Computed values

Task: estimate the r2SCAN on HSE06 geometries result for hydrogen at an interstitial site neighboring tungsten at the hafnium position in m-hafnia (charge +1, spin 1, about C1 symmetry, nucleus: Hf with 7 O at 2.03 to 2.27 Å, 3.45 Å from the atom with the most spin) (remark: hardly checked against measurements for such a metal; the isotropic part lacks core polarization).
Answer: isotropic ¹⁷⁷Hf hyperfine coupling a 5.78 MHz and axial ¹⁷⁷Hf hyperfine coupling b (A∥ = a + 2b) 0.24 MHz